Computed values

| formula | space group | case | theory | remark | ⁶⁹Ga nuclear quadrupole coupling eQV_zz/h [MHz] | net spin within the atom's Voronoi cell [electrons] |
|---|---|---|---|---|---|---|
| hexagonal gallium(III) nitride | - | Fe_Ga-Sn_Ga associate, charge 0, spin 2, about Cs symmetry, nucleus: Ga with 4 N at 1.90 to 1.97 Å, 3.2 Å from the atom with the most spin, mean of 2 alike | DD-PBE0 on HSE06 geometries | - | -11.9 | 0.007 |
| beta-gallia | - | Ag_Ga, charge 0, spin 1, on the Ga site with 6 O at a mean 2.00 Å, about Cs symmetry, nucleus: Ga with 6 O at 1.93 to 2.06 Å, 3.08 Å from the atom with the most spin, mean of 2 alike | r2SCAN on HSE06 geometries | - | -5.24 | -0.002 |
| monoclinic ZrO2 | P21/c | Ga on Zr's site next to Ta on Zr's site, charge +1, spin 1/2, about C1 symmetry, nucleus: Ga with 6 O at 1.91 to 2.15 Å, part of the defect, 2.15 Å from the atom with the most spin | PBEsol on HSE06 geometries | a lower, rearranged state exists | 17.9 | -0.007 |